At the r²SCAN level, a Ga atom (bonded to 4 O; 3.24 Å from the defect) at interstitial H (charge -1; as a hydroxyl; nearest metals In at 2.7 Å, In at 2.8 Å, Ga at 3.2 Å, In at 3.5 Å and Zn at 3.5 Å) in amorphous phase of InGaZnO4 (270 K/ps quench) (remark: such values missed their lab check; a learned potential made the glass; it may ionize in a larger cell; metals trap two of the electrons, and in HSE06 such forms are almost never as stable as charge +1) shows a ⁷¹Ga quadrupole coupling constant (C_Q) of 7.9 MHz and an electric field gradient asymmetry parameter of 0.41. At the HSE06 on r2SCAN geometries level, a Ga atom (bonded to 5 O; to 4 O without the defect; 2.78 Å from the defect) at an O vacancy (charge +2; the missing O was bonded to 1 In, 1 Ga and 1 Zn; nearest metals Zn at 2.4 Å, In at 2.5 Å, Ga at 2.8 Å, Zn at 3.1 Å and Zn at 3.3 Å) in In-Ga-Zn oxide (amorphous, 1:3:2 metal atomic ratio) (remark: such values missed their lab check; a learned potential made the glass) shows a ⁷¹Ga quadrupole coupling constant (C_Q) of 34.4 MHz. According to HSE06 on r2SCAN geometries, a Ga atom (bonded to 6 O; 3.53 Å from the defect) at interstitial H (charge -1; as H on metal; nearest metals Zn at 1.7 Å, Ga at 1.8 Å, In at 2.6 Å, Ga at 3.2 Å and Zn at 3.2 Å) in In-Ga-Zn oxide (amorphous, 3:1:2 metal atomic ratio) (remark: such values missed their lab check; a learned potential made the glass; usually not the lowest form at this charge; the sign means little, as η is near 1) has a ⁷¹Ga quadrupole coupling constant (C_Q) of 7.3 MHz. According to r2SCAN with semicore states, a Ga atom (bonded to 5 O at 1.86 to 2.02 Å) in In-Ga-Zn oxide (amorphous, 2:1:3 metal atomic ratio) (defect-free, quenched sample 1) (remark: such values missed their lab check; a learned potential made the glass) has a ⁷¹Ga quadrupole coupling constant (C_Q) of 20.3 MHz. At the LAK on r2SCAN geometries level, a Ga atom (bonded to 4 O; 3.13 Å from the defect) at an O vacancy holding one H (charge +1; as H on metal; the missing O was bonded to 2 In and 2 Zn; nearest metals Zn at 1.7 Å, In at 2.5 Å, In at 2.7 Å, Zn at 2.8 Å and Ga at 3.1 Å) in In-Ga-Zn oxide (amorphous, 5:1:3 metal atomic ratio) (remark: such values missed their lab check; a learned potential made the glass; includes a lasting rearrangement of the glass) shows a ⁷¹Ga quadrupole coupling constant (C_Q) of 11.8 MHz. At the LAK on r2SCAN geometries level, a Ga atom (bonded to 4 O at 1.81 to 1.90 Å) in amorphous In-Ga-Zn oxide (In:Ga:Zn = 2:2:1) (defect-free, quenched sample 5) (remark: such values missed their lab check; a learned potential made the glass; the sign means little, as η is near 1) shows a ⁷¹Ga quadrupole coupling constant (C_Q) of 22.0 MHz. At the r²SCAN level, a Ga atom (bonded to 5 O; 3.93 Å from the defect) at an O vacancy (charge +2; the missing O was bonded to 3 Ga and 1 Zn; nearest metals Ga at 1.9 Å, Zn at 2.4 Å, Ga at 2.4 Å, Ga at 2.5 Å and Ga at 3.2 Å) in Ga-Zn-O in the amorphous phase (Ga:Zn at. ratio 5:1) (remark: such values missed their lab check; a learned potential made the glass) shows a ⁷¹Ga quadrupole coupling constant (C_Q) of -27.0 MHz and an electric field gradient asymmetry parameter of 0.27. At the LAK on r2SCAN geometries level, a Ga atom (bonded to 5 O at 1.87 to 2.10 Å) in amorphous In-Ga oxide (In:Ga = 1:2) (defect-free, quenched sample 1) (remark: such values missed their lab check; a learned potential made the glass) shows a ⁷¹Ga quadrupole coupling constant (C_Q) of -23.3 MHz. At the r²SCAN level, a Ga atom (bonded to 5 O at 1.90 to 2.01 Å) (the lower in coupling of 2 such) in amorphous Ga2O3 (defect-free, quenched sample 4) (remark: such values missed their lab check; a learned potential made the glass) shows a ⁷¹Ga quadrupole coupling constant (C_Q) of 10.8 MHz and an electric field gradient asymmetry parameter of 0.34. According to r²SCAN, a Ga atom (bonded to 5 O; 2.38 Å from the defect) at interstitial H (charge -1; as a hydroxyl; nearest metals Ga at 2.4 Å, Ga at 2.4 Å, Ga at 2.4 Å, Ga at 2.5 Å and Ga at 2.8 Å) in In-Ga-Zn oxide (amorphous, 1:4:1 metal atomic ratio) (remark: such values missed their lab check; a learned potential made the glass; it may ionize in a larger cell; metals trap two of the electrons, and in HSE06 such forms are almost never as stable as charge +1) has a ⁷¹Ga quadrupole coupling constant (C_Q) of 20.8 MHz and an electric field gradient asymmetry parameter of 0.28. According to r²SCAN, a Ga atom (bonded to 5 O; 3.77 Å from the defect) at an O vacancy holding one H (charge +1; as H on metal; the missing O was bonded to 3 In; nearest metals In at 2.1 Å, In at 2.2 Å, In at 2.4 Å, In at 3.1 Å and In at 3.2 Å) in In-Ga-Zn oxide (amorphous, 4:2:3 metal atomic ratio) (remark: such values missed their lab check; a learned potential made the glass) has a ⁷¹Ga quadrupole coupling constant (C_Q) of -23.5 MHz and an electric field gradient asymmetry parameter of 0.56. At the LAK on r2SCAN geometries level, a Ga atom (bonded to 4 O; 3.51 Å from the defect) at an O vacancy (charge 0; the missing O was bonded to 3 In and 1 Ga; nearest metals Ga at 1.6 Å, In at 1.9 Å, In at 2.4 Å, In at 2.4 Å and Ga at 3.5 Å) in In-Ga-Zn oxide (amorphous, 2:1:2 metal atomic ratio) (remark: such values missed their lab check; a learned potential made the glass; the sign means little, as η is near 1) shows a ⁷¹Ga quadrupole coupling constant (C_Q) of 23.0 MHz. According to HSE06 on r2SCAN geometries, a Ga atom (bonded to 5 O at 1.89 to 2.12 Å) in In-Ga-Zn oxide (amorphous, 1:2:1 metal atomic ratio) (defect-free, quenched sample 1) (remark: such values missed their lab check; a learned potential made the glass) has a ⁷¹Ga quadrupole coupling constant (C_Q) of -18.7 MHz. At the r²SCAN level, a Ga atom (bonded to 4 O; 3.48 Å from the defect) at an O vacancy holding one H (charge +1; as H on metal; the missing O was bonded to 2 In and 2 Ga; nearest metals In at 2.2 Å, Ga at 2.4 Å, Ga at 2.4 Å, In at 2.8 Å and Ga at 3.4 Å) in In-Ga-O in the amorphous phase (In:Ga at. ratio 1:1) (remark: such values missed their lab check; a learned potential made the glass) shows a ⁷¹Ga quadrupole coupling constant (C_Q) of -14.5 MHz and an electric field gradient asymmetry parameter of 0.70. At the r2SCAN with semicore states level, a Ga atom (bonded to 4 O at 1.80 to 1.89 Å) in In-Ga-O in the amorphous phase (In:Ga at. ratio 1:5) (defect-free, quenched sample 1) (remark: such values missed their lab check; a learned potential made the glass) shows a ⁷¹Ga quadrupole coupling constant (C_Q) of 22.7 MHz. At the LAK on r2SCAN geometries level, a Ga atom (bonded to 5 O; 3.07 Å from the defect) at interstitial H (charge -1; as H on metal; nearest metals In at 1.8 Å, In at 1.9 Å, Ga at 3.1 Å, Ga at 3.3 Å and In at 3.3 Å) in In-Ga-Zn oxide (amorphous, 10:1:1 metal atomic ratio) (remark: such values missed their lab check; a learned potential made the glass; usually not the lowest form at this charge; includes a lasting rearrangement of the glass) shows a ⁷¹Ga quadrupole coupling constant (C_Q) of -9.1 MHz. At the LAK on r2SCAN geometries level, a Ga atom (bonded to 4 O at 1.80 to 1.90 Å) in amorphous Ga-Zn oxide (Ga:Zn = 2:1) (defect-free, quenched sample 1) (remark: such values missed their lab check; a learned potential made the glass) shows a ⁷¹Ga quadrupole coupling constant (C_Q) of -22.9 MHz. According to HSE06 on r2SCAN geometries, a Ga atom (bonded to 4 O; to 5 O without the defect; 3.37 Å from the defect) at interstitial H (charge +1; as a hydroxyl; nearest metals Zn at 2.3 Å, Zn at 2.6 Å, Zn at 2.6 Å, In at 2.7 Å and In at 2.8 Å) in In-Ga-Zn oxide (amorphous, 1:1:2 metal atomic ratio) (remark: such values missed their lab check; a learned potential made the glass) has a ⁷¹Ga quadrupole coupling constant (C_Q) of 19.4 MHz.